DFT results

1. δ′-Ti2N (space group I41/amd): r2SCAN ρ(300 K) for 8 nm × 8 nm wire (r2SCAN, SOC-corrected where applicable) 50.6 μΩ-cm, Drude relaxation time at 300 K (r2SCAN, with any spin-orbit correction) 13.4 fs, Ziman resistivity ρe-ph at T = 77 K (r²SCAN plus SOC correction, if any) 3.97 μΩ-cm, unscreened free-carrier plasma energy (r2SCAN meta-GGA, any SOC correction included) 3.09 eV, relative increase in electron-phonon resistivity with temperature at 300 K in r²SCAN (spin-orbit correction included, if any) 0.418 % per K, resistivity anisotropy ρ_max/ρ_min (r2SCAN, with any spin-orbit correction) 1.30